First-principles data

According to PBE0-D3(BJ)/SMD//B3LYP-D4 with no outer waters, the aqueous equilibrium [SiO2(OH)2]²⁻ + C2H4O2 ⇌ [SiO2(C2H3O2)(OH)]²⁻ + H2O (ligand, in any protonation state: acetate) (remark: not checked against measurements, and ωB97M-V/SMD's mean absolute error on binding constants is 8.1 log units) has a log10 of the equilibrium constant at 25 °C of 0.2.
According to PBE0-D3(BJ)/SMD//B3LYP-D4 with 12 explicit outer waters, the reaction of [TaF₅(OH)]⁻ with HF in water to give [TaF₆]⁻ and H₂O (remark: not checked against measurements, and ωB97M-V/SMD's mean absolute error on binding constants is 1.8 log units) has a log10 of the equilibrium constant at 25 °C of 0.3.
At the r2SCAN-D4/SMD//B3LYP-D4 with 12 explicit outer waters level, the reaction of [TaO(OH)₄(H₂O)]⁻ with HF in water to give [TaF(OH)₅]⁻ and H₂O (remark: not checked against measurements, and ωB97M-V/SMD's mean absolute error on binding constants is 1.8 log units) shows a log10 of the equilibrium constant at 25 °C of 6.4.
At the ωB97M-V/SMD//B3LYP-D4 with no outer waters level, the aqueous-phase complexation reaction NbO(OH)₃(H₂O)₂ + C₆H₈O₇ ⇌ Nb(C₆H₆O₇)(OH)₃ + 3 H₂O (ligand, in any protonation state: citrate) (remark: not checked against measurements, and ωB97M-V/SMD's mean absolute error on binding constants is 8.1 log units) shows a log10 of the equilibrium constant at 25 °C of 8.1 and a standard Gibbs energy of reaction at 25 °C of -46.1 kJ/mol.
At the LC-ωPBE-D3(BJ)/SMD//B3LYP-D4 with no outer waters level, the aqueous equilibrium [NbOF(OH)2(H2O)2] + HF ⇌ [NbOF2(OH)(H2O)2] + H2O (remark: not checked against measurements, and ωB97M-V/SMD's mean absolute error on binding constants is 8.1 log units) shows a log10 of the equilibrium constant at 25 °C of 8.6.
At the r2SCAN-D4/SMD//B3LYP-D4 with no outer waters level, the aqueous-phase complexation reaction NbO(OH)₃(H₂O)₂ + C₂H₅NO₂ ⇌ NbO(C₂H₄NO₂)(OH)₂(H₂O) + 2 H₂O (ligand, in any protonation state: glycinate) (remark: not checked against measurements, and ωB97M-V/SMD's mean absolute error on binding constants is 8.1 log units) shows a log10 of the equilibrium constant at 25 °C of 5.6.
At the r2SCAN-D4/SMD//B3LYP-D4 with 12 explicit outer waters level, the reaction of [VO₂(OH)₂]⁻ with H₄SiO₄ in water to give [VO₂(H₃SiO₄)(OH)]⁻ and H₂O (ligand, in any protonation state: silicate) (remark: not checked against measurements, and ωB97M-V/SMD's mean absolute error on binding constants is 1.8 log units) shows a log10 of the equilibrium constant at 25 °C of 1.5.
At the PBE0-D3(BJ)/SMD//B3LYP-D4 with no outer waters level, the aqueous equilibrium [RuO2F2(H2O)] + HF ⇌ [RuOF3(OH)(H2O)] (remark: not checked against measurements, and ωB97M-V/SMD's mean absolute error on binding constants is 8.1 log units) shows a log10 of the equilibrium constant at 25 °C of -9.2.